Calculated properties

Compound & Space group & System & Method & Remark & Result \\
\hline
ScIn2Al3N6 & P31m & - & PBEsol & doubtful & directionally averaged hole effective mass (harmonic mean) 2.734 m_e \\
Al3B5N8 & Cm & +2% uniaxial strain along [100] & PBEsol & doubtful & directionally averaged hole effective mass (harmonic mean) 0.763 m_e \\
Ga8P7As & Cm & - & PBEsol & - & directionally averaged hole effective mass (harmonic mean) 0.204 m_e \\
h-boron nitride & - & -0.5% biaxial strain in the (0001) plane & rev-vdW-DF2 & doubtful & directionally averaged hole effective mass (harmonic mean) 1.159 m_e \\
AuInCl$_{4}$ & C2/m & at 2 GPa & PBE+D3(BJ) & doubtful & directionally averaged hole effective mass (harmonic mean) 2.654 m_e \\
Sn$_{2}$PtS$_{5}$Se & P3m1 & - & rev-vdW-DF2 & - & directionally averaged hole effective mass (harmonic mean) 1.590 m_e \\
In5AlP4As2 & Cm & - & PBEsol & - & directionally averaged hole effective mass (harmonic mean) 0.103 m_e \\
monoclinic NaOH & P21/m & -1% biaxial strain in the (001) plane & PBE+D4 & doubtful & directionally averaged hole effective mass (harmonic mean) 1.350 m_e \\
Pb4SSeTe2 & Pmm2 & - & LDA (VWN) & - & directionally averaged hole effective mass (harmonic mean) 0.114 m_e \\
W$_{3}$MoSe$_{7}$Te & P3m1 & - & GFN1-xTB (tight binding) & - & directionally averaged hole effective mass (harmonic mean) 0.851 m_e; Hill shear modulus 40.21 GPa; Hill-averaged Young's modulus 97.36 GPa; C11 172.1 GPa; C12 16.04 GPa \\
LuGa$_{2}$AlO$_{6}$ & Cm & - & PBE+D3(BJ) & doubtful & directionally averaged hole effective mass (harmonic mean) 2.818 m_e \\
Ba$_{2}$TiZrO$_{6}$ & P4/mmm & +2% uniaxial strain along [100] & r2SCAN & doubtful & directionally averaged hole effective mass (harmonic mean) 1.362 m_e \\
BaSrHfPbO$_{6}$ & Pmm2 & on the lattice of BaSrHfTiO6 & r2SCAN & doubtful & directionally averaged hole effective mass (harmonic mean) 0.693 m_e \\
ScGa$_{2}$Al$_{2}$N$_{5}$ & R3m & at 5 GPa & PBEsol & - & directionally averaged hole effective mass (harmonic mean) 0.680 m_e \\
YScB$_{2}$O$_{6}$ & R-3 & - & PBE & - & directionally averaged hole effective mass (harmonic mean) 1.657 m_e \\
Ga3Al2BN6 & P3m1 & - & r2SCAN & - & directionally averaged hole effective mass (harmonic mean) 0.640 m_e \\
ordered Ge$_{0.75}$Si$_{0.25}$O$_{2}$ & C2 & +1.6% biaxial strain in the (010) plane & PBE & - & directionally averaged hole effective mass (harmonic mean) 3.008 m_e; strain-induced change in total energy 0.866 meV/atom; average in-plane stress (σ$_{xx}$ + σ$_{yy}$)/2 (tensile > 0) 0.732 GPa \\
MgCd2Se3 & P21 & - & r2SCAN & - & directionally averaged hole effective mass (harmonic mean) 0.418 m_e \\
Ta$_{2}$O$_{5}$ (tantalum pentoxide) & Cmmm & +0.8% biaxial strain in the (001) plane & SCAN & - & directionally averaged hole effective mass (harmonic mean) 2.148 m_e \\
MgBi2TiO6 & R3 & +1.6% biaxial strain in the (0001) plane & LDA & doubtful & directionally averaged hole effective mass (harmonic mean) 1.316 m_e \\
NaSi & C2/c & +1.6% biaxial strain in the (001) plane & PBE & - & directionally averaged hole effective mass (harmonic mean) 0.727 m_e \\
In2SeS & R3m & - & PBEsol+D3(BJ) & - & directionally averaged hole effective mass (harmonic mean) 0.153 m_e \\
LaAgO$_{2}$ & R-3m & on the lattice of LuAgO2 & PBEsol & - & directionally averaged hole effective mass (harmonic mean) 0.563 m_e \\
Zn$_{6}$SeS$_{2}$Te$_{3}$ & P31m & - & PBE & - & directionally averaged hole effective mass (harmonic mean) 0.220 m_e \\